First-principles data

crystal; space group; case; method; calculated minimum vertical band gap [eV]; experiment
Au2BrCl; I41md; -; optB88-vdW; 1.773; -
α-Bi2O3; P21/c; -3% biaxial strain in the (010) plane; r2SCAN meta-GGA; 2.812; unstrained Bi2O3 (β, tetragonal, P-421c): band gap = 2.58 eV
GaAgS2; I-42d; on the lattice of AgGaSe2; HSE06@PBE; 1.804; unstrained GaAgS2 (I-42d): band gap = 2.56 eV
Cs2RbF3; I4/mmm; -1.2% biaxial strain in the (110) plane; PBE0@PBE; 8.181; -
LaSb2AlO6; R3; at 7.5 GPa; PBE+D3(BJ); 2.571; -
Al2AsP; P3m1; -; HSE06@PBE; 2.603; -
SiGe; P-3m1; +1.2% biaxial strain in the (0001) plane; HSE06 hybrid DFT; 0.793; -
ZrHfBa2O6; P4/mmm; at 6 GPa; PBE0@PBE; 6.114; -